Computed values

| Crystal | Space group | System | Functional | Remark | Result |
|---|---|---|---|---|---|
| FeMg₃O₄ | P2₁/m | - | r2SCAN+U | - | maximum phonon frequency 699 cm⁻¹; frequency of the uppermost LO branch as q → 0 685 cm⁻¹; average phonon frequency 369 cm⁻¹; first-moment Debye temperature 709 K; max. phononic bandgap width 0 cm⁻¹; zero-point vibrational energy 68.7 meV atom⁻¹ |
| alpha-quartz germanium dioxide | - | conduction electrons | r2SCAN with spin–orbit coupling | - | Seebeck coefficient (1e+18 cm⁻³ doping, 900 K) -525 uV/K; Seebeck coefficient (1e+19 cm⁻³ doping, 900 K) -328 uV/K; Seebeck coefficient (1e+20 cm⁻³ doping, 900 K) -148 uV/K |
| NiP₂O₇ | P2₁ | - | r2SCAN+U | signs depend on the cell's orientation | piezoelectric coefficient e14 0.01 C/m²; piezoelectric coefficient e16 0.13 C/m²; piezoelectric coefficient e21 0.01 C/m²; piezoelectric coefficient e22 -0.08 C/m²; piezoelectric coefficient e23 0.48 C/m²; piezoelectric coefficient e25 -0.11 C/m² |
| CrTeSe₄ | P2/m | T = 300 K | r2SCAN+rVV10 | - | ω at 50% κ_ph accumulation 49 cm⁻¹; ω at 90% κ_ph accumulation 103 cm⁻¹ |